* InScN2 in R3m, no. 160, carbon substitutional on nitrogen (site 2 of 8), 1 in 24: HSE06 hybrid DFT calculated gap between filled and empty levels 0.000 eV
* NbTi3 (010) surface in Amm2, no. 38, 7.9 Å film: PBEsol+DMFT largest lasting moment of a d shell in the paramagnet 0.333 μB, largest instantaneous moment of a d shell 1.861 μB, mass enhancement of the quasiparticles 1.253